Hf3NbC4 [P63/mmc] by r²SCAN -> heat of formation -0.9 eV atom⁻¹
ordered Mg0.75Cd0.25O [I4/mmm] by r²SCAN -> heat of formation -2.5 eV atom⁻¹